At the PET-MAD-S 1.6 (machine-learned potential) level, a neutral vacant silicon site (site 7 of 8) in SnSi$_8$C (P1) (30-atom cell, from the pure elements) shows a ΔE$_f$ of 3.35 eV.
At the AM05 level, the (100) surface of CuIn$_2$AsSe$_2$ (I$\bar{4}$m2) (8.4 Å film) shows an ionization energy of 4.60 eV.
According to HSE06 hybrid DFT, niobium on the molybdenum site in molybdenum diphosphide (Cmc2$_1$) (1 in 12) has a near-Fermi-level density of states (DOS, window half-width ≈ 0.4 eV) of 0.134 states/eV per atom.
At the PET-OMat-S (machine-learned potential) level, a neutral native cesium interstitial in CsMg$_4$PAs$_2$ (P4/mmm) (32-atom cell, from the pure elements) (remark: doubtful) shows a ΔE$_f$ of 2.58 eV.
According to HSEsol, the (10-10) surface of ZrRhAs (P-62m) (22.9 Å film) (remark: doubtful: it includes the strain energy of another functional's geometry) has a surface energy of 2.31 J m⁻².
At the HISS level, the (100) surface of KHSe$_3$ (P$\bar{1}$) (18.9 Å film) shows a calculated E$_g$ (direct) of 2.249 eV.
At the DFT (PBEsol) level, the (11$\bar{2}$0) surface of BaTiH$_4$ (R$\bar{3}$m) (3.4 Å film) shows a work function φ of 1.97 eV.
At the DFT (PBEsol) level, Co$_3$Zn$_2$Ge$_2$ (R$\bar{3}$m) shows a calculated electronic band gap of 0.00 eV.
According to HISS, the (001) surface of Pd$_3$CuZn (Cmcm) (6.1 Å film) has a near-Fermi-level density of states (DOS, window half-width ≈ 0.2 eV) of 0.199 states/eV per atom.
In the lab, Fe2B (I4/mcm) shows a = 5.109, c = 4.25 Å (CuAl2 type). At the r2SCAN meta-GGA level, tetragonal Fe2B (I4/mcm) shows a length of lattice vector a of 5.088 Å and a cell parameter along the c axis of 4.237 Å.
According to DFT (PBEsol), TaVFe (P4/nbm) has a formation energy of -0.06 eV per atom.
At the DFT (PBEsol) level, ordered In$_{1.5}$Ga$_{0.5}$S$_3$ (P1) shows a formation energy of -0.57 eV per atom.
According to HSE06 hybrid DFT, rhodium on the niobium site in palmierite-type Ba$_3$Nb$_2$O$_8$ (R$\bar{3}$m) (1 in 4) (remark: doubtful) has a calculated widest band gap in the vicinity of the Fermi level of 2.599 eV.
According to r2SCAN meta-GGA, a 2D slab of TeAsCl (remark: doubtful) has a CBM depth below vacuum of 5.09 eV.
At the r2SCAN meta-GGA level, ordered Sr$_4$Te$_{2.5}$Se$_{0.5}$ (C2/m) shows an average nearest-neighbor distance around Te (CN = 6) of 3.324 Å and an average nearest-neighbor distance around Se (CN = 6) of 3.205 Å.
At the rVV10 level, SrBi2O4 (R-3m) shows a calculated widest band gap in the vicinity of the Fermi level of 2.252 eV and a calculated energy gap between occupied and unoccupied states of 2.252 eV.
At the DFT (PBEsol) level, the (100) surface of Cd5SSe4 (I-4m2) (4.3 Å film) shows a CBM depth below vacuum of 3.85 eV.
At the r2SCAN meta-GGA level, the (110) surface of Au$_8$Ge (I4/mmm) (18.5 Å film) shows a surface energy of 1.00 J m⁻².
According to r2SCAN meta-GGA, a neutral nickel-on-cobalt antisite defect in CuCoNiO$_4$ (Imma) (28-atom cell) has a net spin magnetisation per cell of 1 Bohr magnetons and a largest local magnetic moment (spin contribution) of 0.738 Bohr magnetons.
According to DFT (PBEsol), a neutral Mg vacancy (site 2 of 2) in Mg3La4 (Cmmm) (28-atom cell, Mg-rich) has a ΔE$_f$ of 0.96 eV.
According to MS0, Sb$_2$TaVO$_8$ (Cm) has a formation energy of -2.11 eV per atom.
According to r2SCAN meta-GGA, a neutral lanthanum-on-calcium antisite defect in Ca$_2$LaTaO$_6$ (R$\bar{3}$) (30-atom cell) has a net spin magnetisation per cell of 1 Bohr magnetons and a largest local magnetic moment (spin contribution) of 0.372 Bohr magnetons.
According to r2SCAN meta-GGA, a neutral vacant oxygen site (next to 1 Mn, 3 Na and 2 Sn) in Na$_2$MnSnO$_4$ (P2/m) (32-atom cell) has a near-Fermi-level density of states (DOS, window half-width ≈ 0.4 eV) of 0.091 states/eV per atom, a near-E$_F$ spin polarization of 29.03 %, a net spin magnetisation per cell of 18.1 Bohr magnetons and a largest local magnetic moment (spin contribution) of 4.314 Bohr magnetons.
According to r2SCAN meta-GGA, Mg$_2$CdHgSe$_4$ (Cm) has a v$_t$ (polycrystal) of 1.776 km/s and a θ$_D$ from elastic constants of 196.8 K.
According to PET-OMAD-S (machine-learned potential), lead on the magnesium site in BaMgCu$_2$ (R$\bar{3}$m) (1 in 8) has a ΔE$_{sub}$ of -0.25 eV.
According to DFT (PBEsol), the (10-10) surface of U2Co3Si (P63/mmc) (13.1 Å film) has a net magnetization of 0.12 μB/atom.
At the DD-RSH-CAM level, a neutral Al-on-In antisite in Zn2In3AlO8 (R-3m) (28-atom cell) shows a calculated widest band gap in the vicinity of the Fermi level of 4.714 eV and a calculated energy gap between occupied and unoccupied states of 4.714 eV.
At the r2SCAN meta-GGA level, ordered Sn$_{0.25}$Si$_{0.75}$ (P3m1) shows a near-Fermi-level density of states (DOS, window half-width ≈ 0.4 eV) of 0.069 states/eV per atom.
At the PET-OMAD-S (machine-learned potential) level, a neutral vacant phosphorus site (site 3 of 4) in ordered GaP$_{0.8}$Sb$_{0.2}$ (Cm) (30-atom cell, from the pure elements) shows a ΔE$_f$ of 3.16 eV.
At the DFT (PBEsol) level, the (001) surface of Sc$_2$NO (C2/c) (4.4 Å film) shows a surface energy of 1.39 J m⁻².
At the r²SCAN+rVV10 level, a neutral vacant thallium site (12-fold site) in Tl$_5$Te$_2$Br (I4/mcm) (32-atom cell, from the pure elements) (remark: doubtful: a label or description may not fit the structure that was computed) shows a ΔE$_f$ of 1.09 eV.
At the DFT (PBEsol) level, the (100) surface of ordered LaP$_{0.2}$As$_{0.8}$ (Immm) (4.3 Å film) shows a CBM depth below vacuum of 2.59 eV.